With GGA-PBEsol, we obtain for SnBa in Cmcm, no. 63 (after r2SCAN structural relaxation, unit cell with c < a < b) a specific Sharvin conductance, (001) plane of 0.162 ×10¹⁵ S/m², a specific Sharvin conductance, (100) plane of 0.116 ×10¹⁵ S/m², a specific Sharvin conductance, (010) plane of 0.0632 ×10¹⁵ S/m², a specific Sharvin conductance, (110) plane of 0.114 ×10¹⁵ S/m², a specific Sharvin conductance, (101) plane of 0.148 ×10¹⁵ S/m² and a specific Sharvin conductance, (011) plane of 0.154 ×10¹⁵ S/m².
With LDA on r2SCAN+rVV10 geometries, we obtain for a wurtzite-type AlN(0001) layer contacted on both sides by grounded NiSi2(110) electrodes (8-cation-layer film, CaF2-type NiSi2 strained to the film lattice, abrupt monodomain model) (remark: not checked against measurements; an electrode reconstructed) an out-of-plane E-field in the film (negative if depolarizing) of 3.3 MV/cm.
Calculations on heavily In-doped ZnO (P6₃mc) at a doping level of 5.9×10²⁰ cm⁻³ (1.39% of Zn replaced) (periodic neutral impurities, r2SCAN lattice of the undoped host, spin-orbit coupling neglected) with TASK on r2SCAN geometries (remark: not checked against measurements) yield a number of free electrons per dopant atom of 1.
With scalar-relativistic r2SCAN, we obtain for an isolated Na⁰–V⁰ atom pair (spin-polarized (unrestricted), lowest state found) a ⟨S²⟩(R = 0.15 Å) of 6.00, a ⟨S²⟩(R = 0.2 Å) of 2.00, a ⟨S²⟩(R = 0.25 Å) of 2.00, a ⟨S²⟩(R = 0.3 Å) of 2.00, a ⟨S²⟩(R = 0.35 Å) of 2.02 and a ⟨S²⟩(R = 0.4 Å) of 0.00.
With r²SCAN, we obtain for an O atom (bonded to 1 In, 1 Ga and 2 Zn; 2.98 Å from the defect) at interstitial H (charge -1; as a hydroxyl; nearest metals In at 2.5 Å, In at 2.7 Å, Ga at 2.8 Å, In at 2.8 Å and In at 2.9 Å) in amorphous In-Ga-Zn-O (In:Ga:Zn = 2:2:1) (remark: not checked against measurements; a learned potential made the glass; metals trap two of the electrons, and in HSE06 such forms are almost never as stable as charge +1; without the cell's charged background, about 0.2 eV higher per unit of positive charge; with the core hole its sign may differ) an O 1s BE shift (initial state only) vs. mean O BE of the defect-free film of 0.54 eV and an O 1s BE shift (initial state only, same atom, defective minus pristine) of 0.25 eV.
Calculations on the gas-phase reaction BMe3(PMe3) → BMe3 + PMe3 with PBE0-D3(BJ) (remark: this method missed its lab check) yield a bond dissociation energy at 298 K (as an enthalpy) of 84.4 kJ/mol and a ΔS(298 K, 1 bar) for the reaction of 187 J/(mol K).
Calculations on delta′-Ti2N in I4_1/amd, no. 141 (structure optimized with r2SCAN) with HSE06 + Boltzmann transport with a constant mean free path (remark: not checked against measurements) yield a transverse orbital magnetoresistance Δρ/ρ at Bλ = 100 T nm (averaged over three axes) of 1.8 %, a transverse orbital magnetoresistance Δρ/ρ at Bλ = 1000 T nm (averaged over three axes) of 37 %, a three-axis-averaged longitudinal orbital magnetoresistance at Bλ = 100 T·nm of 0.60 % and a three-axis-averaged longitudinal orbital magnetoresistance at Bλ = 1000 T·nm of 12 %.
Calculations on Ce on Al's site in alpha-Al2O3 in R-3c with HSE (remark: a charge may not be stable; the carriers may be the host's own; not checked against measurements) yield a maximum stable charge state of 2 e.
With RPBE + a wind-force scattering model, we obtain for the jump of one host Al atom into a neighboring Al vacancy in Al3Zr in Pm-3m (2.89 Å jump with fractional vector 0.5, 0.5, 0) (remark: the same calculation in r2SCAN missed its lab check; its sign is often wrong in transition metals) an electron-wind parameter K = ρZ_wind for I ∥ jump vector, counted negative when the wind drives the atom along the electron flow of -44 μΩ-cm.
Calculations on C-site Pd (Pd_C) in 4H-SiC (at the 2b Wyckoff position with 4 Si nearest neighbours, average distance 1.88 Å) with DD-RSH-CAM yield a zero-phonon line (ZPL) for hole capture at q = +1 of 1.83 eV, a relaxation energy for hole capture in charge state +1 of 0.51 eV, a ⟨ħω⟩ (h⁺ capture, initial q = +1) of 63 meV, a classical barrier for nonradiative hole capture in charge state +1 of 0.86 eV, an emission maximum assuming radiative hole capture by a center of charge +1 of 1.32 eV and an emission FWHM at 300 K for hole capture in charge state +1 of 0.46 eV.
With r²SCAN, we obtain for B hopping between interstitial positions in Pt in Fm-3m, no. 225 (remark: this method missed its lab check on diffusivities; run without spin, though r2SCAN would give the crystal moments) a migration barrier for 3D diffusion without ZPE correction of 1.22 eV and a migration energy for three-dimensional diffusion including zero-point energy of 1.20 eV.
Calculations on Nb on a lattice site (Nb_Si) in Si (lowest formation energy configuration for each q) with DD-r2SCAN yield a one third of the trace of the isotropic elastic dipole tensor, Tr(P)/3, in the -1 charge state with the Fermi energy at the valence-band edge (positive if the defect expands the lattice) of 6.1 eV.